Calculated properties

Q: What does PET-OMat-S (machine-learned potential) give for CdCrF4 [I4/mcm]?
A: The shear modulus (Hill average) is 31.70 GPa, the Young's modulus (Hill average) is 84.50 GPa, the elastic constant C11 is 118.8 GPa, the elastic constant C12 is 63.18 GPa, the elastic constant C13 is 59.91 GPa and the elastic constant C33 is 160.3 GPa.

Task: estimate the HSE06@PBE result for AlGa4InN6 [Cm, no. 8] (+2% biaxial strain in the (010) plane).
Answer: calculated band gap 2.4 eV

Task: estimate the SevenNet-0 (machine-learned potential) result for CdCeCuO4 [I4mm, no. 107] (+1.5% uniaxial strain along [110]).
Answer: volume 13 Å³ per atom

Task: estimate the DFT (PBEsol) result for barium indium tantalate [P4/mmm, no. 123] (-1.5% biaxial strain in the (110) plane).
Answer: lattice constant a 4.103 Å, lattice constant c 8.291 Å, density 7.930 g/cm³, mean distance to the nearest neighbour 2.163 Å, shortest distance from Ba to its first shell of neighbours 2.802 Å and longest distance from Ba to its first shell of neighbours 3.035 Å